At the LAK + Boltzmann transport with a constant mean free path level, ScPdGe in P-62m (cell and coordinates from the r²SCAN meta-GGA) (remark: not checked against measurements) shows a transverse orbital magnetoresistance Δρ/ρ (averaged over three axes, with field times mean free path at 100 T nm) of 1.9 %, a transverse orbital magnetoresistance Δρ/ρ (averaged over three axes, with field times mean free path at 1000 T nm) of 45 %, a longitudinal orbital magnetoresistance Δρ/ρ (averaged over three axes, with field times mean free path at 100 T nm) of 1.0 % and a longitudinal orbital magnetoresistance Δρ/ρ (averaged over three axes, with field times mean free path at 1000 T nm) of 20 %. According to transition-state theory on HSE06-D3(BJ)//r2SCAN+rVV10, SiH4 adsorbed on a-SiO2 with an OH site density of 4.1 sites/nm² (10 Pa gas pressure, 1.45 nm² cell) (remark: not checked against measurements; one patch of a glass that a learned potential made; the slab has a lower form) has a log10 of the equilibrium fractional coverage by the intact molecule, ignoring reactions (250 °C) of -6.7. At the LAK on r2SCAN geometries level, the F-43m InAs host with carbon incorporated at 3.7% of the arsenic lattice positions (6.6×10²⁰ cm⁻³) (periodic dopant array, charge state q = 0, cell fixed to the undoped r2SCAN+rVV10 lattice, no SOC) (remark: not checked against measurements) shows a shift of the valence band edge on doping (aligned at the host's cores) of 0.036 eV, a spectral weight kept by the valence band edge of 98 %, a share of the valence band edge on C of 2.4 %, a shift of the conduction band edge on doping (aligned at the host's cores) of -0.104 eV, a spectral weight kept by the conduction band edge of 94 % and a share of the conduction band edge on C of 3.3 %. At the ωB97M(2)//PBE0-D3(BJ) level, the gas-phase reaction MoO2HCl → MoO2 + HCl (remark: not checked against measurements; the saddle lies below the separated products; the products need a change of spin) shows an activation enthalpy at 298 K (one step) of 271.8 kJ/mol. At the PBE0-D3(BJ)//ωB97X-D3(BJ) level, the gas-phase dissociative electron attachment e⁻ + C3H6 → allyl + H⁻ (parent molecule: propene, allyl: allyl radical) (remark: not checked against measurements) shows a thermochemical threshold energy at 0 K of 2.94 eV. According to HSE06, free-standing ML GaSe containing one (OH)_Se center has a most stable charge with Fermi level in mid gap of 1 e, a highest stable charge of 1 e and a lowest stable charge of -1 e. At the binary-encounter-Bethe (BEB) theory on Hartree-Fock orbitals with an ωB97M-V threshold level, gaseous GeHMeCl (name: chlorohydrido(methyl)germanium) (remark: not checked against measurements) shows a peak total electron-impact ionization cross section of 9.96 Å² and an electron energy at the peak of the ionization cross section of 66 eV. At the optB88-vdW//PBE0-D3(BJ) level, the gas-phase reaction Co(iPr-amd)2 → Co(iPr-amd)(CH3) + CH3CH(CH3)NCNCH(CH3)CH3 (iPr-amd: N,N'-diisopropylacetamidinate) (remark: not checked against measurements) shows a reaction enthalpy at 298 K of 222.2 kJ/mol. According to r2SCAN+rVV10, a lone silver (Ag) atom on free-standing pristine graphene, lattice stretched 6% in both in-plane directions (relaxed adsorption geometry) has a Bader charge of Ag of 0.11 e and a shortest Ag-C distance of 2.44 Å. According to HSE06//r2SCAN+rVV10, the removal of one surface atom as H2O(g) on OH-covered amorphous HfO2 (6.7 nm⁻²) at a HCl coverage of 1.7 nm⁻² (1.20 nm^2 surface supercell) (remark: not checked against measurements; an upper bound; one patch of a glass that a learned potential made) has a removal energy (at the easiest site found, with any ligands taken from the surface) of 0.83 eV. At the PBE0-D3(BJ)//ωB97X-D3(BJ) level, the reaction Cu(PF3)(g) + e⁻ → Cu⁺(g) + PF3(g) + 2e⁻ (remark: not checked against measurements) shows a thermochemical threshold energy at 0 K of 8.32 eV. According to B2GP-PLYP-D3(BJ)//ωB97X-D3(BJ), the gas-phase dissociative ionization e⁻ + Li(OH) → Li⁺ + OH + 2 e⁻ (remark: not checked against measurements) has a thermochemical threshold energy at 0 K of 9.79 eV. At the RPBE level, interstitial C at the asymmetric 70° grain boundary (10 -6 -4 1)/(8 -6 -2 -9) in hcp Ru (site ranked 79 of 94 from the most stable by a learned potential, 0.99 solute atoms per nm²) (remark: not checked against measurements) shows a segregation energy from its most stable site in bulk Ru (negative if bound) of 0.08 eV. At the HISS level, Cu on Hf's site in HfZrO4 in Pc (net spin 2 μB at charge -1 and 1 μB at charge -2) (remark: this method missed its lab check) shows a transition level above valence band (-1/-2) of 1.65 eV and a transition level below conduction band (-1/-2) of 4.84 eV. At the B3LYP-D4/C-PCM level, the intermediate in the aqueous cleavage of the Si-N bond of Si(OH)3-NH2 (a cluster model of silicon nitride) by acid hydrolysis with H3O⁺ (2 further explicit waters, etchant at 1 mol/L, associative path; at this point: adduct) shows a Si-N distance (bond to the leaving group) of 1.922 Å. At the ωB97M-V//ωB97X-D3(BJ) level, the gas-phase dissociation AlMe(vinyl)⁺ → AlMe⁺ + C2H3 (remark: not checked against measurements) shows a dissociation energy at 0 K of 3.80 eV. According to r2SCAN+rVV10, the band of the Ge-H stretch of GeH bonded to three Ge (3 modes per cell) at the reacting site after the step O-H* + HfCl4 → O-HfCl3* + HCl on Ge(100)-(2×1), with one OH and one H on each dimer, and every OH on the same side of the row (1.3 nm² cell) (remark: the product may have lower forms) has a mean length of the stretching bonds of 1.534 Å and a Cartesian force constant between the bond's two atoms (along the bond) of 15.7 eV/Å². At the RPBE//rev-vdW-DF2 level, NHN(ads) → NH(ads) + N(ads) on the Ir(211) surface (remark: not checked against measurements) shows a reaction energy (each species adsorbed separately) of -1.03 eV. According to HSE06 on r2SCAN+rVV10 geometries, the 180° domain boundary on (21-30) in wurtzite BN (IDB*, kink density 1 per 2.5 cells, wall displacement via kink migration, εxx = εyy = -4% with z along the polar axis) (remark: not checked against measurements; small changes of the gap are unreliable) has a calculated band gap (of a single domain, on the supercell's k-mesh) of 6.15 eV, a calculated band gap (with the walls, on the supercell's k-mesh) of 6.22 eV, a valence band edge relative to a single domain's of -0.02 eV and a conduction band edge relative to a single domain's of 0.05 eV. According to PBE0-D3(BJ) on r2SCAN+rVV10 geometries, the reaction Si-O + H2O → Si-OH + H-O of one molecule with one Si-O bond in amorphous Al2SiO5 (at one 1.61 Å bond picked for a low transition state, with the attacked Si bonded to 4 O, and the leaving O to 1 Si and 1 Al at an angle of 122° to the bond) (remark: not checked against measurements; a learned potential made the glass; other bonds change too; the search is unsure in glasses with a metal) has an energy of the molecule beside the bond before it reacts (relative to the free gas and the empty glass) of -0.68 eV. According to optB88-vdW//rev-vdW-DF2, the reaction SiH2OCH(CH2N(CH3)2)(CH3)* → SiHOCH(CH2N(CH3)2)(CH3)* + H* on Ni/Si-terminated NiSi(010) (axes b < a < c) (remark: the same calculation in rev-vdW-DF2 missed its lab check; further bonds break past the saddle) has an activation barrier from the adsorbed reactant of 0.29 eV. At the rev-vdW-DF2//r2SCAN+rVV10 level, ZrCp(NMe2)3 adsorbed on hydroxylated bixbyite Y2O3(111), with 3.1 bridging OH per nm² (molecularly adsorbed at 0.52 per nm²) (remark: not checked against measurements) shows an adsorption energy (negative if bound) of -1.41 eV. At the r2SCAN level, an O atom (bonded to 1 In and 4 Zn; 3.38 Å from the defect) at an O vacancy (charge +2; the missing O was bonded to 4 Zn; nearest metals Zn at 1.9 Å, Zn at 2.0 Å, Zn at 2.1 Å, Zn at 2.5 Å and Zn at 2.9 Å) in a-InZnO (In:Zn = 1:5) (remark: such values missed their lab check; a learned potential made the glass; the sign means little, as η is near 1) shows a quadrupole coupling C_Q of ¹⁷O of 2.41 MHz and a field-gradient asymmetry η of 0.96. At the HISS level, oxygen vacancy in amorphous In–Zn–O (In:Zn = 1:1) (structure 5, 162 atoms per cell) (remark: a learned potential made the glass; not checked against measurements; the highest saddle's energy is only estimated; corrected for the glass's own relaxation) shows a long-range migration barrier from the deepest site (charge +2) of 1.31 eV. According to RPBE, the coincidence interface of Si-terminated CoSi2(111) with Si-terminated 3C-SiC(111) (lattices matched 9:13 by surface cells, in-plane rotation 13.9°, SiC lattice strained to fit by 1.5% and 1.5%) (remark: not checked against measurements; an idealized interface) has a work of cleaving inside the CoSi2, leaving its interfacial layer attached of 2.41 J/m². According to rev-vdW-DF2, the reaction Al(C2H5)3* + ScCp2Cl* → Al(C2H5)3Cl* + ScCp2* on Al/Sc-terminated Al3Sc(111) has a Sc-Cl distance in the transition state (breaking bond) of 3.33 Å, a Al-Cl distance in the transition state (forming bond) of 2.65 Å, a magnitude of the transition state's imaginary frequency (rigid slab) of 42 cm-1, a net Bader charge on the adsorbate in the transition state of -0.52 e and a zero-point correction to the forward barrier of 0.00 eV. According to PBEsol, tetragonal P42/nmc HfO2 with La and Ta substituting 3.12% and 3.12% of the cations, respectively (stress-free, Hf30LaTaO64 SQS supercell, one configuration) (remark: not checked against measurements; the tetragonal cell is distorted, and is tetragonal only on average) has a calculated band gap (counting any defect levels) of 3.94 eV. At the HSE06 on r2SCAN geometries level, an O atom (bonded to 4 In; 3.02 Å from the defect) at an O vacancy holding two H (charge +2; as one H on metal and a hydroxyl; the missing O was bonded to 2 In and 2 Ga; nearest metals Ga at 2.0 Å, In at 2.2 Å, Ga at 2.2 Å, In at 2.7 Å and Ga at 3.4 Å) in a-InGaO (In:Ga = 3:1) (remark: such values missed their lab check; a learned potential made the glass; the sign means little, as η is near 1) shows a quadrupole coupling C_Q of ¹⁷O of -1.93 MHz. At the r2SCAN ΔSCF on r2SCAN+rVV10 geometries level, a surface O atom (bonded to 3 Ti; 2.0 Å below the surface's top heavy atom; one of 6 alike) of fluorinated anatase TiO2(101), with 5.2 terminal F and 5.2 bridging F per nm² (remark: its lab check passed, but had no case like this) shows a core-level O 1s binding energy (from the vacuum level, calibrated to one measured line) of 537.49 eV, a core-level O 1s binding-energy shift (relative to the substrate's own line) of 0.15 eV, an initial-state part of the O 1s shift (relative to the substrate's own line) of -0.10 eV and a final-state (screening) part of the O 1s shift (relative to the substrate's own line) of 0.25 eV. According to rev-vdW-DF2 with HSE06 band edges, Mg_Te in alpha-TeO2 in P41212 (using elemental reference phases for the atomic chemical potentials) (remark: not checked against measurements) has a formation energy with Fermi level in mid gap of -2.98 eV and a most stable charge with Fermi level in mid gap of -2 e. At the PBE0-D3(BJ)//ωB97X-D3(BJ) level, the gas-phase dissociative ionization e⁻ + Si(OH)2(OMe)2 → Si(OH)2(OMe)⁺ + OCH3 + 2 e⁻ (remark: not checked against measurements) shows a thermochemical threshold energy at 0 K of 11.57 eV. At the r2SCAN-D4/SMD//B3LYP-D4 level, the aqueous cleavage of the Si-O bond of Si(CH3)-O at a corner of the cage Si4O6, whose other corners bear H (a cluster model of a low-k organosilicate) by HF (plus 3 explicit H2O, etchant conc. 1 M, proceeding associatively) (remark: this method missed its lab check; the change with temperature is unreliable) shows a log10 of the Eyring rate per bond in s⁻¹ (80 °C, 1 mol/L of etchant) of 3.3.